Calculated properties

compound & space group & system & method & remark & result \\
\hline
orthorhombic La$_4$Pd$_3$Ag intermetallic & No. 25 & lithium atom occupying a palladium lattice site (site 1 of 3), 1/12 substitution & r2SCAN meta-GGA & - & density of states within about 0.4 eV of the Fermi energy 0.819 states/eV per atom \\
Y2MnPt3Al4 & P-4m2 & neutral Mn-on-Pt antisite (4-fold site), 30-atom cell & HSE12s & - & density of states within about 0.4 eV of the Fermi energy 0.479 states/eV per atom; near-E$_F$ spin polarization 0.27 %; cell spin magnetic moment 16.22 μB; highest spin magnetic moment among all atomic sites 4.351 μB \\
tetragonal Ca$_2$Pt$_3$PdAl$_4$ intermetallic & No. 115 & iridium atom occupying a platinum lattice site (4-fold site), 1/12 substitution & DFT (PBEsol) & - & density of states within about 0.4 eV of the Fermi energy 0.505 states/eV per atom \\
hexagonal CaPtGa intermetallic & No. 187 & - & r²SCAN+SOC & - & density of states within about 0.4 eV of the Fermi energy 0.524 states/eV per atom \\
orthorhombic Au$_5$In$_3$ intermetallic & No. 63 & - & MS1 & - & density of states within about 0.4 eV of the Fermi energy 0.309 states/eV per atom \\
1T-HfTe$_2$ & No. 164 & palladium atom occupying a hafnium lattice site, 1/9 substitution & r²SCAN+rVV10 & - & density of states within about 0.4 eV of the Fermi energy 0.293 states/eV per atom \\
tetragonal Ta$_2$Si (tantalum silicide) & No. 140 & - & DFT (PBEsol) & - & density of states within about 0.4 eV of the Fermi energy 0.595 states/eV per atom \\
cubic CuAl$_2$O$_4$ (copper aluminum oxide) & No. 227 & phosphorus atom occupying an oxygen lattice site, 1/16 substitution & DFT (PBEsol) & - & density of states within about 0.4 eV of the Fermi energy 0.332 states/eV per atom; near-E$_F$ spin polarization -39.87 %; cell spin magnetic moment 0.987 μB; highest spin magnetic moment among all atomic sites 0.366 μB \\
monoclinic Ti$_3$AgAl$_4$ intermetallic & No. 10 & - & MS-B86bl & - & density of states within about 0.4 eV of the Fermi energy 0.684 states/eV per atom \\
rhombohedral CaLa$_3$Pt$_8$ intermetallic & No. 160 & - & r2SCAN meta-GGA & - & density of states within about 0.4 eV of the Fermi energy 0.508 states/eV per atom \\
hexagonal Sc$_3$Zr$_3$FeBi$_2$ intermetallic & No. 189 & - & r²SCAN+SOC & - & density of states within about 0.4 eV of the Fermi energy 1.110 states/eV per atom \\
trigonal CaLaPd$_2$As$_2$ (calcium lanthanum palladium arsenide) & No. 164 & neutral missing arsenic atom, 24 atoms/cell & r²SCAN+SOC & doubtful & density of states within about 0.4 eV of the Fermi energy 0.313 states/eV per atom \\
orthorhombic ZrTi$_3$Ta$_2$Ge$_4$ (zirconium titanium tantalum germanide) & No. 38 & - & MS2 & - & density of states within about 0.4 eV of the Fermi energy 0.497 states/eV per atom \\
tetragonal BaMg$_2$Ag$_4$ intermetallic & No. 139 & - & r²SCAN-L & - & density of states within about 0.4 eV of the Fermi energy 0.388 states/eV per atom \\
monoclinic TaMo$_3$Se$_6$Te$_2$ & No. 8 & neutral tellurium-on-molybdenum antisite (site 1 of 3), 24 atoms/cell & rVV10 & doubtful: the average over energy may be far from the value at the Fermi level itself, and can even change the other way & density of states within about 0.4 eV of the Fermi energy 0.292 states/eV per atom \\
hexagonal HfNb$_4$C$_3$ (hafnium niobium carbide) & No. 194 & zirconium atom occupying a hafnium lattice site, 16.7% Zr-doped & mBEEF & - & density of states within about 0.4 eV of the Fermi energy 0.540 states/eV per atom \\